compound; space group; system; functional; remark; result
Bi_6 cluster on a 1T-PtSe2 monolayer; -; non-reacted adsorption configuration; HSE06+D3(BJ)//r2SCAN+rVV10; the same calculation in r2SCAN+rVV10 missed its lab check; energy of the heaped or upright form relative to the flat-lying form -1.77 eV
β-Ga2O3; C2/m; Ca on Ga's site next to In on Ga's site, charge +1, spin 1, on the Ga site with 6 O at a mean 2.00 Å and the Ga site with 6 O at a mean 2.00 Å, about C1 symmetry, nucleus: O with 2 Ga at 1.90 to 2.07 Å and 1 Ca at 2.31 Å, 3.67 Å from the atom with the most spin; HSE06; -; site-projected net spin of p character (PAW sphere) 0.674 electrons